Computed values

Th2FeSi3 (space group #191)
functional: r2SCAN
−Re(ε)/Im(ε) at a wavelength of 633 nm: 0.00
reflectivity R(λ = 633 nm): 55 %
ωp,mid/ωp,max (principal values): 0.96

NbV2 (space group #194)
functional: r2SCAN
signed spin polarisation of the current (majority +, minority −): 0.0 %
smallest principal plasma frequency: 2.41 eV
largest principal plasma frequency: 2.44 eV
resistivity–MFP product: 18.8 10⁻¹⁶ Ω m²
ρ0λ along the optimal transport axis: 18.4 10⁻¹⁶ Ω m²
ρλ along the worst axis: 19.0 10⁻¹⁶ Ω m²